DFT results

orthorhombic TiFeAl in Pnma was studied in r²SCAN, where its (ρλ)_max (worst transport axis) equals 33.6 ×10⁻¹⁶ Ω m² and its transport spin polarization equals 21 %.
tetragonal Sr6InGa in I4/mmm was studied in r²SCAN, where its (ρλ)_max (worst transport axis) equals 26.4 ×10⁻¹⁶ Ω m² and its transport spin polarization equals 7 %.
Within r²SCAN, orthorhombic Rh2PdZn3 in Cmmm is found to have a (ρλ)_max (worst transport axis) of 11.9 ×10⁻¹⁶ Ω m².
Within r²SCAN, monoclinic Sr2PdCu in P2_1/m is found to have a (ρλ)_max (worst transport axis) of 34.9 ×10⁻¹⁶ Ω m².
Within r²SCAN, hexagonal Au2ZnGa2 in P6_3/mmc is found to have a (ρλ)_max (worst transport axis) of 14.4 ×10⁻¹⁶ Ω m².
Within r²SCAN, orthorhombic Nb2NiIr5 in Amm2 is found to have a (ρλ)_max (worst transport axis) of 19.2 ×10⁻¹⁶ Ω m².
Sc4Co3Ni in P4/mmm was studied in r²SCAN, where its (ρλ)_max (worst transport axis) equals 14.8 ×10⁻¹⁶ Ω m² and its transport spin polarization equals 68 %.
orthorhombic BiPd3O6 in Cmmm was studied in r²SCAN, where its (ρλ)_max (worst transport axis) equals 48.6 ×10⁻¹⁶ Ω m².
Within r²SCAN, tetragonal Ta4Ir in I4/m is found to have a (ρλ)_max (worst transport axis) of 12.6 ×10⁻¹⁶ Ω m².
Within r2SCAN+U, Ba3Mn2ScO9 in P-3m1 is found to have a (ρλ)_max (worst transport axis) of 82.4 ×10⁻¹⁶ Ω m² and a transport spin polarization of -100 %.
Within r²SCAN, orthorhombic GdMoC2 in Pnma is found to have a (ρλ)_max (worst transport axis) of 30.5 ×10⁻¹⁶ Ω m².
Within r²SCAN, orthorhombic CaMgAl in Pmmn is found to have a (ρλ)_max (worst transport axis) of 84.0 ×10⁻¹⁶ Ω m².
Within r²SCAN, tetragonal Ba5InGe2 in I4/mcm is found to have a (ρλ)_max (worst transport axis) of 128 ×10⁻¹⁶ Ω m² and a transport spin polarization of -8 %.
orthorhombic HfAsS in Immm was studied in r²SCAN, where its (ρλ)_max (worst transport axis) equals 231 ×10⁻¹⁶ Ω m².
Within r²SCAN, orthorhombic Y5Mg4Pt2 in Pbam is found to have a (ρλ)_max (worst transport axis) of 32.7 ×10⁻¹⁶ Ω m².
Within r²SCAN, orthorhombic ScHfNi2Ga4 in Amm2 is found to have a (ρλ)_max (worst transport axis) of 54.4 ×10⁻¹⁶ Ω m².
orthorhombic LaMnAl4 in Pmma was studied in r²SCAN, where its (ρλ)_max (worst transport axis) equals 59.8 ×10⁻¹⁶ Ω m².
Within r²SCAN, monoclinic YAuSi2 in P2_1/m is found to have a (ρλ)_max (worst transport axis) of 55.5 ×10⁻¹⁶ Ω m².
tetragonal Ta5Cr4Mn in P4/mmm was studied in r²SCAN, where its (ρλ)_max (worst transport axis) equals 20.7 ×10⁻¹⁶ Ω m².
Within r²SCAN, orthorhombic HfZrTiIr in Imm2 is found to have a (ρλ)_max (worst transport axis) of 28.0 ×10⁻¹⁶ Ω m².
Fe5Pt4 in I4/mmm was studied in r²SCAN, where its (ρλ)_max (worst transport axis) equals 16.4 ×10⁻¹⁶ Ω m² and its transport spin polarization equals 80 %.
tetragonal CaRhZnGa2 in I-4m2 was studied in r²SCAN, where its (ρλ)_max (worst transport axis) equals 14.3 ×10⁻¹⁶ Ω m².
orthorhombic Mn2CoSn in Imm2 was studied in r²SCAN, where its (ρλ)_max (worst transport axis) equals 55.7 ×10⁻¹⁶ Ω m².
Within r²SCAN, La7Ir3 in P63mc is found to have a (ρλ)_max (worst transport axis) of 36.1 ×10⁻¹⁶ Ω m².